compound & space group & system & theory & remark & result \\
\hline
SrSn4 & C2/c & - & PBEsol & - & density of states within about 0.4 eV of the Fermi level 0.469 states/eV per atom \\
PuNiC2 & Amm2 & - & PBEsol+SOC & doubtful: the average over energy may be far from the value at the Fermi level itself, and can even change the other way & density of states within about 0.4 eV of the Fermi level 1.354 states/eV per atom \\
LaYGaAl & F-43m & zinc replacing aluminum, 1 in 16 & r²SCAN & - & density of states within about 0.4 eV of the Fermi level 0.445 states/eV per atom \\
Sc4TiAs5 & I4/m & neutral arsenic vacancy (next to 4 Sc and 2 Ti), 40-atom cell & LDA & - & density of states within about 0.4 eV of the Fermi level 0.414 states/eV per atom \\
ZrMn6AlSn5 & P-6m2 & neutral zirconium-on-tin antisite (site 1 of 4), 39-atom cell & r²SCAN & - & density of states within about 0.4 eV of the Fermi level 0.542 states/eV per atom; spin polarisation near the Fermi level -18.23 %; largest spin moment on one atom 2.666 μB \\
W3O8 & P2/c & tantalum replacing tungsten (site 1 of 2), 16.7% Ta & optB88-vdW & doubtful: the average over energy may be far from the value at the Fermi level itself, and can even change the other way & density of states within about 0.4 eV of the Fermi level 0.351 states/eV per atom \\
ZrPtAl & P-62c & Au substituting for Pt (next to 6 Al and 3 Zr), 1 in 12 & rev-vdW-DF2 & - & density of states within about 0.4 eV of the Fermi level 0.456 states/eV per atom \\
Sr2Pt3InGe4 & P-4m2 & neutral strontium vacancy, 30-atom cell & r²SCAN & - & density of states within about 0.4 eV of the Fermi level 0.420 states/eV per atom \\
filled skutterudite YRu4P12 & - & - & r2SCAN+SOC & - & density of states within about 0.4 eV of the Fermi level 0.189 states/eV per atom \\
4Ha-tantalum(IV) selenide & - & yttrium replacing tantalum (site 3 of 3), 25% Y & r²SCAN & - & density of states within about 0.4 eV of the Fermi level 0.699 states/eV per atom \\
Mg4Au3As & R-3m & zinc replacing gold (14-fold site), 1 in 12 & AM05 & - & density of states within about 0.4 eV of the Fermi level 0.279 states/eV per atom \\
AgCu2I4 & I-4 & - & HSE06 & - & density of states within about 0.4 eV of the Fermi level 0.620 states/eV per atom \\
TiPdAl & P63/mmc & neutral aluminum vacancy, 36-atom cell & PBEsol & - & density of states within about 0.4 eV of the Fermi level 0.672 states/eV per atom \\
V2Fe3Pt3 & Pmmm & neutral platinum-on-vanadium antisite, 32-atom cell & BEEF-vdW & doubtful & density of states within about 0.4 eV of the Fermi level 0.787 states/eV per atom; spin polarisation near the Fermi level -68.45 %; net spin moment of the cell 19.08 μB; largest spin moment on one atom 2.736 μB \\
IrIn5 & I4/mcm & neutral indium vacancy (9-fold site), 24-atom cell & r²SCAN & - & density of states within about 0.4 eV of the Fermi level 0.363 states/eV per atom \\
La3AlO & Pm-3m & nitrogen replacing oxygen, 1 in 8 & HSE06 & - & density of states within about 0.4 eV of the Fermi level 0.448 states/eV per atom \\
ordered Sc4Al0.5In0.5SeS2 & C2/m & - & HISS & - & density of states within about 0.4 eV of the Fermi level 0.318 states/eV per atom; energy of mixing from Sc4InSeS2 and Sc4AlSeS2 in the P2/m structure 2.620 meV/atom \\
TiRuCoGe & F-43m & neutral ruthenium vacancy, 32-atom cell & PBEsol & - & density of states within about 0.4 eV of the Fermi level 0.607 states/eV per atom; spin polarisation near the Fermi level 45.29 %; net spin moment of the cell 5.989 μB; largest spin moment on one atom 0.772 μB \\
Nb2AlC MAX phase & - & germanium replacing carbon, 1 in 8 & r²SCAN & - & density of states within about 0.4 eV of the Fermi level 0.383 states/eV per atom \\
Fe6GaGe & P-6m2 & neutral iron vacancy (site 2 of 2), 24-atom cell & HSE06 & - & density of states within about 0.4 eV of the Fermi level 0.348 states/eV per atom; spin polarisation near the Fermi level -32.87 %; net spin moment of the cell 46.25 μB; largest spin moment on one atom 2.942 μB \\
TlIn3Ga4C6 & Pm & - & OFR2 & - & density of states within about 0.4 eV of the Fermi level 0.084 states/eV per atom \\
Sr2Au4Ge3Sb & C222 & - & SOGGA & - & density of states within about 0.4 eV of the Fermi level 0.381 states/eV per atom \\
KLaYMnO5 & Imm2 & - & r²SCAN & - & density of states within about 0.4 eV of the Fermi level 0.172 states/eV per atom; spin polarisation near the Fermi level 100 %; largest spin moment on one atom 3.497 μB \\
Sc4TaPN4 & Immm & - & PBEsol & - & density of states within about 0.4 eV of the Fermi level 0.213 states/eV per atom; energy of mixing from Sc4TaN5 and Sc4TaP5 in the Immm structure 177.8 meV/atom \\